| Crystal | Case | Theory | Remark | ¹⁷O QCC (C_Q) [MHz] | Asymmetry parameter of the nuclear quadrupole interaction |
|---|---|---|---|---|---|
| am-InGaZnO$_{4}$ | O atom (of a hydroxyl; neighbours Zn at 1.92 Å (which has 3 O), Zn at 2.15 Å (5 O), In at 2.18 Å (7 O); H at 0.989 Å; 0.99 Å from the defect) at interstitial H (charge -1; as a hydroxyl; nearest metals Zn at 2.5 Å, Zn at 2.6 Å, In at 2.6 Å, In at 2.8 Å and Ga at 2.9 Å) | r2SCAN | such values missed their lab check; a learned potential made the glass; metals trap two of the electrons, and in HSE06 such forms are almost never as stable as charge +1; includes a lasting rearrangement of the glass; the sign means little, as η is near 1 | 5.22 | 0.81 |